polar orthorhombic HfO2 (Pca21, No. 29), Si-for-Hf substitution adjacent to the O self-interstitial (Si_{Hf}–O_{i}), charge -1, spin 1/2, about C1 symmetry, nucleus: O with 1 Si at 1.76 Å, 1 O at 1.98 Å and 2 Hf at 2.13 to 2.26 Å, part of the defect and with the most spin by HSE (remark: this charge is never the stable one; the electron may be partly the host's own) → ¹⁷O A-tensor eigenvalue of smallest magnitude 9.03 MHz, intermediate-magnitude principal value of the ¹⁷O hyperfine tensor 10.5 MHz, ¹⁷O A-tensor eigenvalue of largest magnitude -237 MHz, A_iso^core(¹⁷O) 70.5 MHz
θ-Al2O3 (C2/m, No. 12), N-for-O substitution adjacent to an Al vacancy (N_{O}–V_{Al}), charge -1, spin 1/2, on the Al site with 4 O at a mean 1.77 Å and the O site with 3 Al at a mean 1.79 Å, about C1 symmetry, nucleus: O with 4 Al at 1.78 to 2.03 Å, 2.89 Å from the atom with the most spin by HSE (remark: this charge is never the stable one) → ¹⁷O A-tensor eigenvalue of smallest magnitude -2.81 MHz, intermediate-magnitude principal value of the ¹⁷O hyperfine tensor -2.84 MHz, ¹⁷O A-tensor eigenvalue of largest magnitude -7.87 MHz, A_iso^core(¹⁷O) 1.08 MHz